Calculations on the zinc-blende BeTe(110)/tetragonal Ga2AsP(100) [zincblende (110)] interface with r2SCAN+rVV10 yield a work of separation of 1.60 J/m², a shortest distance across of 2.14 Å and an interface dipole of -0.14 eV. Calculations on Pnma P2O5(100) on Pm-3m SrZrO3(110) with r2SCAN+rVV10 yield a work of separation of 1.38 J/m², a shortest distance across of 1.50 Å and an interface dipole of 1.53 eV. Calculations on F-43m CdS(100) on Pa-3 PtAs2(100) with r2SCAN+rVV10 yield a work of separation of 0.94 J/m², a shortest distance across of 2.56 Å and an interface dipole of -0.81 eV. Calculations on the cubic PbSe(110)/monoclinic As2Te3(201) interface with r2SCAN+rVV10 yield a work of separation of 0.37 J/m², a shortest distance across of 3.24 Å and an interface dipole of 0.12 eV. With r2SCAN+rVV10, we obtain for P21/m V2O5(001) on I-42d AgGaTe2(101) a work of separation of 0.28 J/m², a shortest distance across of 1.97 Å and an interface dipole of 1.95 eV. With r2SCAN+rVV10, we obtain for the tetragonal ZnSnP2(110)/cubic Si(110) interface a work of separation of 2.70 J/m², a shortest distance across of 2.26 Å and an interface dipole of -0.19 eV. Calculations on the hexagonal MoN(10-10)/fcc Au(100) interface with r2SCAN+rVV10 yield a work of separation of 2.28 J/m², a shortest distance across of 2.16 Å and a contact potential of -0.89 eV. Calculations on Ba(110) on PdCoO2(01−12) (delafossite structure) with r2SCAN+rVV10 (remark: this method failed its lab check) yield a work of separation of 2.25 J/m², a work of adhesion (at most twice the metal's surface energy) of 0.80 J/m² and a contact angle of 0 degrees. With r2SCAN+rVV10, we obtain for V-terminated V3Si(001) (A15 structure) with a Pb(111) overlayer a work of separation of 2.11 J/m², a work of adhesion (at most twice the metal's surface energy) of 0.93 J/m², a contact angle of 0 degrees and a spacing of 1.68 Å. Calculations on the tetragonal NbPd3(001)/rock-salt KH(100) interface with r2SCAN+rVV10 (remark: this method failed a lab check: work of separation) yield a work of separation of 1.43 J/m². Calculations on the orthorhombic LaYO3(100)/rock-salt MgO(100) interface with r2SCAN+rVV10 yield a work of separation of 0.89 J/m², a shortest distance across of 2.03 Å and an interface dipole of 0.11 eV. Calculations on the orthorhombic AlInN2(100) [wurtzite (11-20)]/tetragonal BaWO4(001) interface with r2SCAN+rVV10 yield a work of separation of 1.91 J/m², a shortest distance across of 1.85 Å and an interface dipole of 1.23 eV. Calculations on the orthorhombic BaPd(010)/tetragonal NbO2(101) interface with r2SCAN+rVV10 (remark: this method failed a lab check: work of separation) yield a work of separation of 1.12 J/m². With r2SCAN+rVV10, we obtain for the spinel MgSc2S4(110)/trigonal CaMg2Sb2(10-11) interface a work of separation of 0.69 J/m², a shortest distance across of 2.37 Å and an interface dipole of 0.12 eV. With r2SCAN+rVV10, we obtain for P63mc ZnO(11-20) on I41/amd TiO2(112) a work of separation of 1.57 J/m², a shortest distance across of 1.90 Å and an interface dipole of -1.26 eV. Calculations on the hexagonal CdSe(10-10)/trigonal BaMg2As2(10-11) interface with r2SCAN+rVV10 yield a work of separation of 0.62 J/m², a shortest distance across of 2.64 Å and an interface dipole of 1.66 eV. Calculations on the cubic InSb(110)/tetragonal CdZnTe2(100) [zincblende (110)] interface with r2SCAN+rVV10 yield a work of separation of 0.93 J/m², a shortest distance across of 2.60 Å and an interface dipole of -0.18 eV. Calculations on the hexagonal TaB2(10-12)/rhombohedral InGaZnO4(11-20) interface with r2SCAN+rVV10 (remark: this method failed a lab check: work of separation) yield a work of separation of 2.42 J/m². Calculations on Fm-3m LaBi(100) on P-3m1 La2O3(0001) with r2SCAN+rVV10 (remark: this method failed a lab check: work of separation) yield a work of separation of 1.19 J/m². Calculations on TaN(10−10) (tungsten carbide structure) with a Ti(0001) overlayer with r2SCAN+rVV10 (remark: this method failed its lab check) yield a work of separation of 4.38 J/m², a work of adhesion (at most twice the metal's surface energy) of 4.38 J/m² and a contact angle of 35 degrees. Calculations on Fd-3m Lu2Ti2O7(110) on Fd-3m Gd2Sn2O7(110) with r2SCAN+rVV10 yield a work of separation of 3.03 J/m² and a shortest distance across of 1.93 Å. With r2SCAN+rVV10, we obtain for the cubic MgAu(100)/cubic Y3Al5O12(100) interface (remark: this method failed a lab check: work of separation) a work of separation of 1.51 J/m². Calculations on R3m GeTe(11-20) on F-43m ScNiBi(110) with r2SCAN+rVV10 yield a work of separation of 1.76 J/m², a shortest distance across of 2.45 Å and an interface dipole of 0.50 eV. Calculations on the hexagonal Zr5Ge3(10-10)/monoclinic YTaO4(001) interface with r2SCAN+rVV10 (remark: this method failed a lab check: work of separation) yield a work of separation of 2.33 J/m². Calculations on the cubic CoSi(111)/hexagonal MoTe2(0001) interface with r2SCAN+rVV10 (remark: this method failed a lab check: work of separation) yield a work of separation of 1.89 J/m². Calculations on the orthorhombic AlInN2(100) [wurtzite (11-20)]/tetragonal BaTe3(001) interface with r2SCAN+rVV10 yield a work of separation of 0.89 J/m², a shortest distance across of 2.12 Å and an interface dipole of -0.66 eV. Experiment gives Al on SiC a work of adhesion of 1.45 J/m² (1373 K, liquid metal). With r2SCAN+rVV10, we obtain for SiC(11−20) (4H structure) with an Al(111) overlayer (remark: this method failed its lab check) a work of separation of 2.55 J/m², a work of adhesion (at most twice the metal's surface energy) of 2.06 J/m² and a contact angle of 0 degrees. Calculations on the cubic PbSe(100)/trigonal SrMg2N2(0001) interface with r2SCAN+rVV10 yield a work of separation of 0.75 J/m², a shortest distance across of 2.42 Å and an interface dipole of 0.78 eV. With r2SCAN+rVV10, we obtain for the tetragonal YPO4(110)/orthorhombic CaNb2O4(010) interface a work of separation of 0.74 J/m², a shortest distance across of 2.43 Å and an interface dipole of 0.06 eV. With r2SCAN+rVV10, we obtain for the rock-salt LiI(110)/orthorhombic Si2CN4(100) interface a work of separation of 0.49 J/m², a shortest distance across of 1.98 Å and an interface dipole of -0.21 eV. With r2SCAN+rVV10, we obtain for the tetragonal Cu2ZnGeSe4(103)/tetragonal AgAlS2(103) interface a work of separation of 1.51 J/m², a shortest distance across of 2.25 Å and an interface dipole of -0.86 eV. With r2SCAN+rVV10, we obtain for the hexagonal NiSb(10-10)/Mn5Si3-type Y5Si3(10-10) interface a work of separation of 2.26 J/m², a shortest distance across of 2.74 Å and a contact potential of 1.79 eV.